DFT results

compound	symmetry	system	functional	remark	result
BiNbZr<sub>2</sub>	P4/mmm, no. 123	-	GGA-PBEsol	-	lowest optical phonon at the zone centre (negative if imaginary) 117.8 cm⁻¹
AuZr<sub>3</sub>	P4/mmm, no. 123	-	r²SCAN	-	lattice constant a 3.233 Å; lattice constant c 8.246 Å; density 9.066 g/cm³; mean distance to the nearest neighbour 3.033 Å; shortest distance between two atoms 2.986 Å
Ga<sub>3</sub>Al<sub>3</sub>P<sub>5</sub>As	P1, no. 1	-	GFN1-xTB (tight binding)	-	shear modulus (Hill average) 35.77 GPa; Young's modulus (Hill average) 90.35 GPa; highest zone-centre vibration of the computed cell 394.4 cm⁻¹; energy of mixing from Ga6P5As and Al6P5As in the C2 structure -44.02 meV/atom; Poisson's ratio (Hill average) 0.263; Vickers hardness (empirical estimate) 5.402 GPa
chalcopyrite CuBSe<sub>2</sub>	-	Cu-site Ga, on 1 of 8 sublattice sites	WC	-	net spin moment of the cell 0.000 μB; largest spin moment on one atom 0.000 μB
TiHf<sub>3</sub>As<sub>4</sub>(11-20) slab	P3m1, no. 156	5.6 Å thin film	GGA-PBEsol	-	surface energy 1.68 J/m²
RhBiF<sub>6</sub>	R-3, no. 148	-	r2SCANh	-	theoretical widest gap near the Fermi level 3.193 eV; theoretical gap between filled and empty levels 3.193 eV
Ru2IrCo4	R3m	-	MACE-MPA-0 (machine-learned potential)	-	lowest optical phonon at the zone centre (negative if imaginary) 54.86 cm⁻¹
M-yttrium niobate	-	Nb-site Mn, on 1 of 4 sublattice sites	HSE	-	lattice constant a 7.373 Å; lattice constant b 11.05 Å; lattice constant c 5.197 Å; mean distance from the doped site to its 4 nearest neighbours 1.697 Å; change in volume per atom -0.309 %
Al<sub>2</sub>ZnNi<sub>2</sub>	P-3m1, no. 164	-	GGA-PBEsol	-	lowest optical phonon at the zone centre (negative if imaginary) 134.5 cm⁻¹
In4AlPSb4	Imm2	-	MACE-MPA-0 (machine-learned potential)	without LO-TO splitting	top optical phonon 321 cm⁻¹
Sn<sub>4</sub>Cu<sub>5</sub>Au	P1, no. 1	neutral Cu vacancy (next to 4 Cu and 6 Sn), 30-atom simulation cell, with respect to the elemental phases	r²SCAN	-	defect formation energy 0.17 eV
hexagonal Gd2O3	P-3m1	(11-20) surface, 5.6 Å film	HISS	-	largest spin moment on one atom 6.926 μB
Zn<sub>3</sub>Y<sub>2</sub>Mg	P-3m1, no. 164	Y-site La (site 3 of 3), on 1 of 12 sublattice sites	r2SCAN+D3(BJ)-ATM	-	substitution energy 0.24 eV
Ti<sub>2</sub>NbZr<sub>3</sub>Ge<sub>4</sub>	Amm2, no. 38	-	r²SCAN	-	energy of formation -0.78 eV per atom
Al<sub>5</sub>Ni<sub>2</sub>CoRu<sub>2</sub>	P4/mmm, no. 123	-	PBEsol+DMFT	-	largest lasting moment of a d shell in the paramagnet 0.283 μB; largest instantaneous moment of a d shell 1.366 μB
Ga<sub>2</sub>InTi<sub>9</sub>N<sub>3</sub>	P-3m1, no. 164	-	GGA-PBEsol	-	volume 13.7 Å³ per atom